Computed values

Task: estimate the transition-state theory on RPBE with r2SCAN+rVV10's prefactor result for one Cu ad-atom on Cu(100), θ_S = 1/4 (remark: not checked against measurements; the added element's arrangement is assumed).
Answer: site-to-site jump frequency per path along the easiest direction at 25 °C 7.9 s⁻¹, site-to-site jump frequency per path along the easiest direction at 100 °C 1900 s⁻¹, site-to-site jump frequency per path along the easiest direction at 250 °C 940000 s⁻¹ and site-to-site jump frequency per path along the easiest direction at 400 °C 3e+07 s⁻¹

Task: estimate the transition-state theory on PBEsol result for a single adatom of Mo on Ru(0001) with one quarter of its top-layer sites taken by Si (remark: not checked against measurements; the added element's arrangement is assumed).
Answer: site-to-site jump frequency per path along the easiest direction at 25 °C 350 s⁻¹, site-to-site jump frequency per path along the easiest direction at 100 °C 37000 s⁻¹, site-to-site jump frequency per path along the easiest direction at 250 °C 7.3e+06 s⁻¹ and site-to-site jump frequency per path along the easiest direction at 400 °C 1.4e+08 s⁻¹